Simulation summary

Formula	Case	Theory	Remark	Lattice thermal conductivity at room temperature with defect scattering from the mass difference only [W/m-K]
indium(III) arsenide	substitutional Nb impurity at the In site (NbIn), charge state +1, 1 unpaired electron, free-carrier scattering neglected, defect concentration 1 × 10²⁰ cm⁻³	HSE06 (partly with r2SCAN force constants) + T-matrix and Boltzmann transport	the same calculation in r2SCAN missed its lab check on dopants that give free carriers; leaves out scattering by the defect's spin or reorientation; from a small supercell, whose images affect the defect strongly	26.5